KSbSe2 [R-3m] / HSE06 / calculated band gap: 1.24 eV
In$_{2}$Al$_{3}$PAs$_{4}$ [I-4m2, #119], [001], [100] shear strain component = +3.6% / PBEsol (remark: doubtful) / static dielectric constant: 13.4
RbNaSc2S4 [P-6m2] / HSE06+BSE / binding energy of the lowest direct exciton: 0.500 eV / energy of the lowest bright exciton: 3.051 eV / refractive index at 589 nm with excitons: 2.678
Al$_{4}$Si [I4/m, #87] / BLYP / volume: 17.1 Å³ per atom
In$_{3}$AlSbP$_{3}$ [Pm, #6] / r2SCAN / volume: 26.4 Å³ per atom
PtMn3B2 [Fmm2] / HSE06 / density of states within about 0.2 eV of the Fermi level: 0.252 states/eV per atom / spin polarisation near the Fermi level: 2.58 % / largest spin moment on one atom: 3.909 μB
BaSrCa$_{2}$S$_{8}$ [P2, #3] / r2SCAN / calculated band gap: 2.02 eV
NbW$_{3}$ [P4/mmm, #123] / HSE06 / bulk modulus: 293 GPa